DFT results

At the DFT-r2SCAN level, Bi2PdFeZr2 (space group I-42d) (at T = 300 K) shows a median MFP of heat-carrying phonons of 63 nm, a median vg (heat carriers) of 2.2 km/s and a median relaxation time τ of the heat carriers of 23 ps. According to r2SCAN+U+rVV10, Mn3Sr4O8Cl2 (space group I4/mmm) (at T = 600 K) has a median MFP of heat-carrying phonons of 7.8 nm, a median vg (heat carriers) of 3.1 km/s and a median relaxation time τ of the heat carriers of 2.6 ps. At the DFT-r2SCAN level, AlInO3 (space group Pnma) (at T = 600 K) shows a median MFP of heat-carrying phonons of 20 nm, a median vg (heat carriers) of 3.6 km/s and a median relaxation time τ of the heat carriers of 4.1 ps. According to r2SCAN+rVV10, PtSnS4 (space group P2/m) (at 600 K) has a median MFP of heat-carrying phonons of 51 nm, a median vg (heat carriers) of 3.0 km/s and a median relaxation time τ of the heat carriers of 13 ps.